DFT results

Q: What does HSE06-D3(BJ)//r2SCAN+rVV10 give for the reaction GeH3SiH3(g) + H* → SiH3* + GeH4(g) (exchange with a surface group; the two bonds swap partners) at a surface Ge atom next to Ge on H-covered Si(001)-2×1 (2.36 nm² cell) (remark: not checked against measurements)?
A: The barrier height ΔE‡ referenced to the adsorbed reactant state is 2.26 eV, the transition-state energy relative to the separated reactants is 1.74 eV, the ΔE‡_rev (adsorbed products → TS) is 2.37 eV and the overall barrier height including desorption, max(Ej − Ei) over all states i and later states j is 2.26 eV.